[HISS] Ca2CuN2 (I4/mmm), neutral Ca interstitial, 25-atom cell (remark: doubtful: the average over energy may be far from the value at the Fermi level itself, and can even change the other way): D(E) averaged from about 0.4 eV below to about 0.4 eV above E_F = 0.349 states/eV per atom
[HSE] Al8C3N4 (R-3m, rhombohedral), Br on the N site (Br_N) (site 2 of 2), 25% Br doping: D(E) averaged from about 0.4 eV below to about 0.4 eV above E_F = 0.085 states/eV per atom
[r²SCAN] Sc4NiCu3 (P4/mmm, tetragonal), neutral vacancy on the Ni sublattice (V_Ni), 32 atoms per supercell: D(E) averaged from about 0.4 eV below to about 0.4 eV above E_F = 0.705 states/eV per atom
[HSE] (11-20) RbGeO6I surface (P312, trigonal), d_slab = 7.6 Å: VBM depth below vacuum = 7.41 eV
[EAM (force field)] (010) CoNiCu4 surface (Cm, monoclinic), d_slab = 3.7 Å: surface energy σ = 1.88 J/m^2
[PET-OMat-S (machine-learned potential)] Sc4TeSe (Cmcm, orthorhombic): bulk modulus B = 72 GPa
[HSE] (101) Ir3Si surface (I4/mcm, tetragonal), d_slab = 8.7 Å: calculated E_gap = 0.00 eV
[HSE06+D3(BJ)] La2PbI2 (P-3m1, trigonal), ultrathin sheet, thickness 1 layer: calculated E_g (direct) = 0.812 eV, directionally averaged hole effective mass (harmonic mean) = 0.433 m_0
[GGA-PBEsol] MgZn2O3 (C2221), Cu substituting for Mg, 1 in 8: total spin magnetic moment of the cell = 1 μ_B, max. atomic spin moment m_s = 0.563 μ_B
[HSE] (100) K2NaI3 surface (Immm, orthorhombic), d_slab = 4.8 Å: calculated E_g (direct) = 4.753 eV
[r²SCAN] beta-tellurium trioxide, vanadium on the Te site, 1 of 8 replaced: unit-cell edge length a = 4.945 Å, cell length c = 13.06 Å, average distance from the impurity site to the 6 nearest atoms = 1.860 Å, ΔV/V (per-atom volumes) = -0.144 %
[r²SCAN] (010) TiAu2Zn2 surface (Cmcm, orthorhombic), d_slab = 8.6 Å: ⟨d_NN⟩ = 2.689 Å, distance between the top and bottom atomic planes of the slab = 7.052 Å, closest atom–atom distance = 2.662 Å
[PET-MAD-S 1.6 (machine-learned potential)] ScPt2In (P4/mmm) (remark: without LO-TO splitting): maximum zone-center phonon frequency (no LO-TO splitting) = 278 cm⁻¹
[r²SCAN] stannite Cu2ZnSiTe4, Fe on the Si site (Fe_Si), 1 of 4 replaced: unit-cell edge length a = 5.973 Å, cell length c = 11.92 Å, average distance from the impurity site to the 4 nearest atoms = 2.577 Å, ΔV/V (per-atom volumes) = -0.034 %
[GGA-PBEsol] (010) Be2Zn3SSe4 surface (Cm, monoclinic), d_slab = 7.6 Å: surface energy σ = 0.43 J/m^2
[GGA-PBEsol] SrPt3Si2 (P63/mmc), neutral O interstitial, 36-atom cell, from the pure elements: energy of formation = -3.27 eV
[r²SCAN] (11-20) Ba5Sr2Au2 surface (P-3m1, trigonal), d_slab = 6.7 Å: work function = 2.41 eV
[GGA-PBEsol] NaCdPS4 (I-4, tetragonal): unit-cell edge length a = 6.372 Å, cell length c = 9.008 Å, volumetric mass density = 2.675 g/cm³, ⟨d_NN⟩ = 2.215 Å, closest atom–atom distance = 2.052 Å
[HISS] As2O3 (arsenic trioxide), Si on the As site (Si_As) (site 2 of 2) in a sheet, 1 of 8 replaced (remark: doubtful): VBM depth below vacuum = 6.02 eV
[r²SCAN] ScIn3Ga2N6 (P3m1), neutral Sc-on-Ga antisite (site 1 of 2), 36-atom cell: average displacement of first-nearest-neighbor atoms away from the defect site = 0.102 Å, max. displacement of host atoms = 0.119 Å
[r²SCAN] Rh6In3B2Sn2 (P-62m, hexagonal), neutral vacancy on the Sn sublattice (V_Sn), 26-atom supercell, referenced to the pure elements: energy of formation = 3.36 eV
[HSE] (110) Ti4IrCu surface (P4/mmm, tetragonal), d_slab = 6.4 Å: work function = 4.04 eV
[GGA-PBEsol] Cd2Mg2SSe3 (Cm, monoclinic): atomic volume = 26.3 A^3/atom
[r²SCAN] NaAg3TiSe4 (P-43m), Cl substituting for Se, 1 in 16: total spin magnetic moment of the cell = 1 μ_B, max. atomic spin moment m_s = 0.866 μ_B
[GGA-PBEsol] Ni2CuAl3 (P4/mmm, tetragonal), Mn on the Cu site (Mn_Cu), 1 of 4 replaced (remark: doubtful): total spin magnetic moment of the cell = 1.706 μ_B
[GGA-PBEsol] Rb2VMnF6 (Fm-3m, cubic), neutral vacancy on the Rb sublattice (v_Rb), 30 atoms per supercell: calculated largest energy gap near the Fermi level = 1.317 eV, calculated electronic gap between occupied and empty levels = 0.000 eV
[r²SCAN] MnFeCoPd8 (Cm): net magnetic moment μ = 1.08 μB per atom
[HISS] WNi2 (P6/mmm), neutral C interstitial, 36-atom cell (remark: doubtful): D(E) averaged from about 0.4 eV below to about 0.4 eV above E_F = 0.419 states/eV per atom
[PET-OMat-S (machine-learned potential)] Sc3NiAl3Si2 (P-62m, hexagonal): bulk modulus B = 102 GPa
[r²SCAN] Mg3Y3Zn2Al, (10-10)-cut slab, approximately 13 Å thick, indexed in the ordered unit cell, with La on the outermost Y sites: D(E) averaged from about 0.2 eV below to about 0.2 eV above E_F = 0.538 states/eV per atom
[r2SCAN+rVV10] ZrRhAs (P31m, trigonal), neutral vacancy on the Zr sublattice (V_Zr), 27-atom supercell, referenced to the pure elements (remark: doubtful: it includes the strain energy of another functional's geometry): energy of formation = 2.84 eV
[r²SCAN] Mn2InTaO6 (R3, rhombohedral), Pb on the In site (Pb_In), 1 of 4 replaced: unit-cell edge length a = 5.379 Å, cell length c = 14.34 Å, average distance from the impurity site to the 6 nearest atoms = 2.460 Å, ΔV/V (per-atom volumes) = 1.434 %